clean W(110), surface W atom (bonded to 10 W, and to N of the adsorbate; 0.1 Å above the adsorbate-free surface's top heavy atom) beside reacted SiMe3(NHSiMe3) (split into C5H16NSi2 (on W) and CH3 (on W)), adsorbate coverage of 0.88 per nm² by r2SCAN ΔSCF on r2SCAN+rVV10 geometries (remark: its lab check passed, but had no case like this; other products may be lower) -> binding energy of the W 4f7/2 photoemission line (zero at the Fermi level, calibrated using one measured line) 31.32 eV, W 4f7/2 binding energy shift relative to the substrate peak -0.08 eV, initial-state W 4f7/2 chemical shift referenced to the substrate signal 0.08 eV, W 4f7/2 core-level shift from the substrate line (final-state part only) -0.16 eV